Calculations on a (001)-oriented tetragonal Hf1 Mn4 P2 surface in #136 (9.0 Å thin film) with HSEsol (remark: doubtful: it includes the strain energy of another functional's geometry) yield a surface energy per unit area of 3.20 J/m².

With GGA-PBEsol, we obtain for a (100)-oriented tetragonal Cr3 Mo4 surface in #139 (6.0 Å thin film) a surface energy per unit area of 3.46 J/m².

Calculations on a (11-20)-oriented rhombohedral Ga1 Hf2 N1 surface in #166 (7.9 Å thin film) with HSE (remark: doubtful: it includes the strain energy of another functional's geometry) yield a surface energy per unit area of 2.01 J/m².

With DFT-LDA, we obtain for a (100)-oriented tetragonal Pd1 Sb1 Sr1 surface in #109 (6.7 Å thin film) (remark: doubtful: it includes the strain energy of another functional's geometry) a surface energy per unit area of 1.02 J/m².

With DFT-LDA, we obtain for the (001) surface of AgCuAu2Sn2 in Immm (13.5 Å film) (remark: doubtful: it includes the strain energy of another functional's geometry) a surface energy per unit area of 0.93 J/m².

Calculations on a (010)-oriented orthorhombic Fe2 Pt3 surface in #43 (9.7 Å thin film) with GGA-PBEsol (remark: doubtful: the cells may differ in a second way, such as a distortion that only some of them made, so their differences needn't come from the stated change) yield a surface energy per unit area of 2.11 J/m².

Calculations on a (100)-oriented tetragonal Al1 Fe2 Zn1 surface in #119 (5.4 Å thin film) with r²SCAN+rVV10 yield a surface energy per unit area of 2.21 J/m².

Calculations on a (100)-oriented monoclinic Pd1 Te5 surface in #10 (20.3 Å thin film) with GGA-PBEsol yield a surface energy per unit area of 0.35 J/m².

Calculations on the (001) surface of CoNi2Se4 in C2/m (10.6 Å film) with HSEsol (remark: doubtful: it includes the strain energy of another functional's geometry) yield a surface energy per unit area of 1.00 J/m².

Calculations on a (10-10)-oriented trigonal C1 Ta2 surface in #162 (17.1 Å thin film) with PET-OMat-S (machine-learned potential) yield a surface energy per unit area of 3.12 J/m².

Calculations on a (10-10)-oriented hexagonal C1 Nb2 Ti1 surface in #194 (8.0 Å thin film) with HISS (remark: doubtful: it includes the strain energy of another functional's geometry) yield a surface energy per unit area of 2.84 J/m².

With HSE, we obtain for a (100)-oriented monoclinic As2 Au4 Ba1 surface in #12 (12.0 Å thin film) (remark: doubtful: it includes the strain energy of another functional's geometry) a surface energy per unit area of 0.50 J/m².

With r²SCAN, we obtain for the (110) surface of TiNb in I4/mmm (8.2 Å film) a surface energy per unit area of 2.02 J/m².

With r²SCAN, we obtain for a (110)-oriented tetragonal Al5 Co1 Ir4 surface in #123 (8.4 Å thin film) (remark: doubtful) a surface energy per unit area of 2.22 J/m².

Calculations on a (100)-oriented tetragonal Br1 Cl6 Cs2 Cu1 surface in #139 (7.5 Å thin film) with r²SCAN yield a surface energy per unit area of 0.12 J/m².

With SG4, we obtain for a (110)-oriented tetragonal Mg2 Nb1 Pd3 surface in #123 (4.1 Å thin film) (remark: doubtful: it includes the strain energy of another functional's geometry) a surface energy per unit area of 1.74 J/m².

Calculations on a (110)-oriented orthorhombic N1 Sc2 Zn1 surface in #63 (9.3 Å thin film) with MACE-MPA-0 (machine-learned potential) yield a surface energy per unit area of 1.62 J/m².

With GGA-PBEsol, we obtain for the (10-11) surface of Cu3Al2 in R-3m (7.0 Å film) a surface energy per unit area of 1.45 J/m².

Calculations on a (110)-oriented orthorhombic Nb1 Rb1 S3 surface in #36 (12.2 Å thin film) with GAM (remark: doubtful: it includes the strain energy of another functional's geometry) yield a surface energy per unit area of 0.06 J/m².

Calculations on a (001)-oriented tetragonal Al1 Au2 surface in #141 (11.4 Å thin film) with DFT-LDA (remark: doubtful: it includes the strain energy of another functional's geometry) yield a surface energy per unit area of 0.79 J/m².

Calculations on the (100) surface of IrCo5Ni in I4mm (6.3 Å film) with HSE (remark: doubtful: it includes the strain energy of another functional's geometry) yield a surface energy per unit area of 2.10 J/m².

Calculations on the (101) surface of Mg5Zr4 in I4/mmm (7.6 Å film) with r²SCAN yield a surface energy per unit area of 1.44 J/m².

Calculations on the (101) surface of Pt5Zn in P4/mmm (10.7 Å film) with optB88-vdW (remark: doubtful: it includes the strain energy of another functional's geometry) yield a surface energy per unit area of 1.87 J/m².

Calculations on a (110)-oriented tetragonal Al1 Rh2 Sc3 surface in #123 (9.1 Å thin film) with SG4 (remark: doubtful: it includes the strain energy of another functional's geometry) yield a surface energy per unit area of 1.68 J/m².

Calculations on the (11-20) surface of YScAl2N4 in R3m (4.7 Å film) with PET-OMat-S (machine-learned potential) yield a surface energy per unit area of 2.01 J/m².

Calculations on a (11-20)-oriented hexagonal Bi1 N2 Sc4 Sn1 surface in #187 (8.3 Å thin film) with GGA-PBEsol yield a surface energy per unit area of 1.42 J/m².

Calculations on a (0001)-oriented trigonal Pd2 Se3 Sn1 surface in #164 (10.0 Å thin film) with OFR2 (remark: doubtful: it includes the strain energy of another functional's geometry) yield a surface energy per unit area of 0.37 J/m².

With HSE, we obtain for a (100)-oriented monoclinic Ag3 Au8 surface in #12 (4.4 Å thin film) (remark: doubtful: it includes the strain energy of another functional's geometry) a surface energy per unit area of 1.01 J/m².

Calculations on a (110)-oriented tetragonal Al1 Zn1 surface in #123 (9.9 Å thin film) with HSE (remark: doubtful: it includes the strain energy of another functional's geometry) yield a surface energy per unit area of 0.96 J/m².

With GGA-PBEsol, we obtain for a (10-10)-oriented delafossite CuGaO2 surface in #166 (4.3 Å thin film) a surface energy per unit area of 1.83 J/m².

Calculations on a (11-20)-oriented hexagonal C2 Nb4 P1 Sn1 surface in #187 (8.1 Å thin film) with SevenNet-l3i5 (machine-learned potential) yield a surface energy per unit area of 1.79 J/m².

With GGA-PBEsol, we obtain for a (100)-oriented monoclinic Ag1 Al1 surface in #12 (12.2 Å thin film) a surface energy per unit area of 1.26 J/m².